crystal & symmetry & system & method & remark & result \\
\hline
gaseous CrS & - & name: chromium monosulfide & binary-encounter-Bethe (BEB) theory on Hartree-Fock orbitals with an ωB97M-V threshold & not checked against measurements; its ionization threshold is unsure; Hartree-Fock's electronic state may differ from DFT's; spin-contaminated & electron collisional ionisation rate coefficient in a Maxwellian plasma with kT_e = 2 eV 6.1e-16 m³/s; electron collisional ionisation rate coefficient in a Maxwellian plasma with kT_e = 3 eV 3.6e-15 m³/s; electron collisional ionisation rate coefficient in a Maxwellian plasma with kT_e = 5 eV 1.8e-14 m³/s; electron collisional ionisation rate coefficient in a Maxwellian plasma with kT_e = 10 eV 7.1e-14 m³/s \\
monoclinic HfO2 & P21/c & interstitial H, net spin 1 μB at charge 0 and 0 μB at charge -1 & hybrid DFT (HSE06) & one charge is never the lowest (negative U); such energies were too low in their lab check & vertical emission energy for radiative electron capture at charge state 0 1.02 eV; E_abs for electron photoemission to the conduction band from q = -1 (vertical) 4.68 eV \\
the reaction CH2CCH* → CH2CC* + H* on Cu(111) & - & - & r2SCAN+rVV10//rev-vdW-DF2 & the same calculation in rev-vdW-DF2 missed its lab check & E_TS − E_IS, with the adsorbed reactant as initial state 1.41 eV \\
bare Mo(110) & - & reaction [C4H4N]* + MoO2Cl2 → Cl* + [C4H4N]MoO2Cl* at a full inhibitor layer of pyrrole (bound by pyrrole → C4H4N* + ½ H2; 4.6 per nm²), 1.54 nm² cell & r2SCAN+rVV10 & not checked against measurements & reaction energy from the separated reactants to the adsorbed products -0.60 eV \\
CH2 adsorbed on Ir(111) precovered with 13.6 F per nm² & - & 1.03 nm² cell & r2SCAN+rVV10//rev-vdW-DF2 & the same calculation in rev-vdW-DF2 missed its lab check on clean surfaces & formation energy relative to CH4(g) and H2(g) 0.51 eV \\
amorphous SiO2 with 4.1 OH per 100 Å² of surface & - & reaction O-H* + MoCl5 → O-MoCl4* + HCl at a full inhibitor layer of bis(dimethylamino)dimethylsilane (bound by SiMe2(NMe2)2 + H* → SiC4H12N* + C2H7N; 2.1 per nm²), less one molecule per cell,, 1.45 nm² supercell, gas pressure 10 Pa & transition-state theory on optB88-vdW//r2SCAN+rVV10 & not checked against measurements; one patch of a glass that a learned potential made; the reference layer relaxed to a lower form; the slab has a lower form; with estimated vibrations & log10 of the net turnover frequency in s⁻¹ at 250 °C, neglecting competing reactions 0.1; log10 of the net turnover frequency in s⁻¹ at 400 °C, neglecting competing reactions -0.1; log10 of the net turnover frequency in s⁻¹ at 550 °C, neglecting competing reactions -0.2 \\
product complex of the gas-phase silylation Co(tmeda)Cl2 + SiH4 → Co(tmeda)(SiH3)Cl + HCl & - & quartet; tmeda: tetramethylethylenediamine & r2SCAN-D4//ωB97X-D3(BJ) & not checked against measurements & enthalpy relative to the separated reactants at 298 K 104.7 kJ/mol \\
antipolar orthorhombic (Pbca) HfO2 with La on 3.12% of the cation sites and Nb on 3.12% of the cation sites & - & stress-free, one quasi-random Hf30LaNbO64 cell & DFT (r2SCAN) & not checked against measurements & shortest pseudocubic lattice parameter 5.025 Å; intermediate pseudocubic lattice parameter 5.080 Å; long-axis lattice parameter of the pseudocubic cell 5.241 Å \\
orthorhombic (Pca2_1) Hf0.5Zr0.5O2(001) ferroelectric capacitor with Ti-terminated TiN(111) electrodes at zero bias & - & 8 cation planes thick, ordered alloy, at -2% biaxial strain, rock-salt TiN strained to fit the film, abrupt single-domain model, polarization counted from cubic fluorite, at the interface that the polarization points toward & r2SCAN+rVV10 & not checked against measurements; the film reconstructed here & surface density of contacts between the film's Hf and the electrode's Ti 14.5 per nm²; shortest distance from a film hafnium atom to an electrode titanium atom 2.90 Å; mean contact distance d(Hf_film–Ti_electrode) 3.33 Å \\
Si(CF3)⁻ formation by gas-phase elimination of atomic F from Si(CF3)F⁻ & - & - & ωB97M-V//ωB97X-D3(BJ) & not checked against measurements & dissociation energy (T = 0 K) 5.85 eV \\
silicon-I & - & carbon-sulfur pair (C_Si–S_Si), 0 charge state, C_3v configuration & DFT (r2SCAN) & - & ⟨d(C–Si)⟩ (defect C, 3 neighbors, 64-site cell, 1 k-point) 1.872 Å; ⟨d(S–Si)⟩ (defect S, 3 neighbors, 64-site cell, 1 k-point) 2.315 Å; total spin moment m_spin 0 μB \\
isolated slab with 5 metal-atom layers built from bulk ferroelectric Pca21 Hf0.5Zr0.5O2 in the (111) orientation & - & P ∥ c, alternating Hf/Zr planes, 1 HCl(ads)/45 Å² on each face & r2SCAN+rVV10 & not checked against measurements & mean metal–ligand bond distance ⟨d⟩ in metal layer 1 numbered from the positive polar face 2.134 Å; mean metal–ligand bond distance ⟨d⟩ in metal layer 2 numbered from the positive polar face 2.132 Å; mean metal–ligand bond distance ⟨d⟩ in metal layer 3 numbered from the positive polar face 2.128 Å; mean metal–ligand bond distance ⟨d⟩ in metal layer 4 numbered from the positive polar face 2.128 Å; mean metal–ligand bond distance ⟨d⟩ in metal layer 5 numbered from the positive polar face 2.140 Å \\